{"compound": "Ru2WGa", "space_group": "P4/mmm, tetragonal", "method": "r²SCAN", "nearest-neighbour bond length d(Ru–Ga) [Å]": 2.59, "nearest-neighbour bond length d(Ru–W) [Å]": 2.68}